PBEsol (partly with r2SCAN force constants) + T-matrix and Boltzmann transport gives a Cd-on-Si substitution (CdSi) in 4H-silicon carbide (4H, hexagonal silicon site, -2 charge state, defect density 1e20 cm⁻³, electron-phonon scattering neglected, isotropic average) (remark: the same calculation in r2SCAN missed its lab check on dopants that give free carriers; the defect's scattering is probably a little low; from a small supercell, whose images affect the defect strongly) a lattice thermal conductivity at 300 K (free paths limited by boundaries to 20 nm) of 24.8 W/(m K), a lattice thermal conductivity at 300 K (free paths limited by boundaries to 100 nm) of 52.1 W/(m K) and a lattice thermal conductivity at 300 K (free paths limited by boundaries to 1000 nm) of 82.8 W/(m K).